First-principles data

At the DFT-PBEsol level, CaCoF$_5$ in C2/m, no. 12 (under biaxial strain of -1% in the (001) plane) shows a total magnetic moment per atom of 0.00 μ_B/atom.
At the r2SCAN+rVV10 level, AgO$_6$OsTa in P312, no. 149 (under biaxial strain of +2% in the (0001) plane) shows a total magnetic moment per atom of 0.22 μ_B/atom.